* ordered W0.5Mo0.5Se2 (P-3m1), uniaxially strained by -0.5% along [11-20]: MACE-MPA-0+D3(BJ) (machine-learned potential) strain-induced change in total energy 0.292 meV per atom, σ (uniaxial, tension positive) -0.922 GPa
* ordered Ta0.75Nb0.25C (C2/m), uniaxially strained by +1.6% along [010]: PET-OMat-S (machine-learned potential) strain-induced change in total energy 3.664 meV per atom, σ (uniaxial, tension positive) 6.337 GPa
* Ti3NbO8 (P2/m), ε_biax = +3% in the (100) plane, all other strains zero: DFT-PBE strain-induced change in total energy 24.92 meV per atom, average of the two in-plane principal stresses (tension taken as positive) 11.70 GPa
* ordered RbCl0.5Br0.5 (P4/mmm), (001)-plane biaxial strain: -1.5%: DFT-PBEsol strain-induced change in total energy 2.185 meV per atom, average of the two in-plane principal stresses (tension taken as positive) -0.734 GPa
* La2YLuO6 (P3m1), +1% strain along [0001], no Poisson relaxation: DFT-PBE strain-induced change in total energy 0.483 meV per atom, σ (uniaxial, tension positive) 1.366 GPa
* LaBi3O8 (Cm), (100)-plane biaxial strain: +1.5%: DFT-PBEsol strain-induced change in total energy 3.833 meV per atom, average of the two in-plane principal stresses (tension taken as positive) 2.905 GPa
* Hg2ZnTe3 (Imm2), (010)-plane biaxial strain: +0.75%: PET-OMAD-S+D3(BJ) (machine-learned potential) strain-induced change in total energy 0.779 meV per atom, average of the two in-plane principal stresses (tension taken as positive) 0.533 GPa
* PdAgCu2 (P4/mmm), (001)-plane biaxial strain: +0.75%: EAM (force field) strain-induced change in total energy 0.175 meV per atom, average of the two in-plane principal stresses (tension taken as positive) 0.247 GPa
* ordered HgSe0.5S0.5 (P-4m2), (100)-plane biaxial strain: -1.2%: DFT-PBE strain-induced change in total energy 1.874 meV per atom, average of the two in-plane principal stresses (tension taken as positive) -0.872 GPa
* In2AlN3 (P3m1), (0001)-plane biaxial strain: -1%: MACE-MPA-0+D3(BJ) (machine-learned potential) strain-induced change in total energy 2.119 meV per atom, average of the two in-plane principal stresses (tension taken as positive) -2.484 GPa
* ordered Hf0.5Zr0.5As2 (Pmn21), (100)-plane biaxial strain: +3%: MACE-MPA-0 (machine-learned potential) strain-induced change in total energy 20.35 meV per atom, average of the two in-plane principal stresses (tension taken as positive) 5.464 GPa
* TiO2 (titanium dioxide) (P3121), (0001)-plane biaxial strain: +1.2%: MACE-MPA-0 (machine-learned potential) strain-induced change in total energy 0.975 meV per atom, average of the two in-plane principal stresses (tension taken as positive) 0.615 GPa
* PtPdAu6 (P4/mmm), (001)-plane biaxial strain: +2.4%: EAM (force field) strain-induced change in total energy 4.730 meV per atom, average of the two in-plane principal stresses (tension taken as positive) 1.767 GPa
* CoSb2Te4, two-dimensional (2D) nanosheet, ε_biax = +0.75% in plane: MACE-MPA-0 (machine-learned potential) strain-induced change in total energy 0.685 meV per atom, mean in-plane stress (σ_xx + σ_yy)/2 (negative in compression) 0.682 N/m
* TaNb3As2P2 (Cm), ε_biax = +2.25% in the (010) plane, all other strains zero: DFT-PBEsol strain-induced change in total energy 19.68 meV per atom, average of the two in-plane principal stresses (tension taken as positive) 8.509 GPa
* CdZnSSe (P3m1), ε_biax = +1% in the (0001) plane, all other strains zero: DFT-PBE strain-induced change in total energy 1.476 meV per atom, average of the two in-plane principal stresses (tension taken as positive) 1.187 GPa